First-principles data

## rock-salt ScN (Fm-3m), (001) surface, 9.0 Å film
r²SCAN results
ionization potential: 3.68 eV

## Ni<sub>3</sub>Pt<sub>3</sub>Ge<sub>2</sub>Si (Pm, no. 6)
RPBE results
density of states within about 0.4 eV of the Fermi level: 0.309 states/eV per atom

## Al<sub>2</sub>Ga<sub>2</sub>P<sub>3</sub>As (Pmm2, no. 25), neutral point defect Ga<sub>Al</sub>, supercell size: 32 atoms
GGA-PBE results
calculated widest gap near the Fermi level: 1.373 eV
calculated gap between filled and empty levels: 1.373 eV

## iron monoselenide (P4/nmm, no. 129)
r²SCAN results
remark: doubtful
density of states within about 0.2 eV of the Fermi level: 0.722 states/eV per atom
mean Fermi velocity: 2.481 10⁵ m/s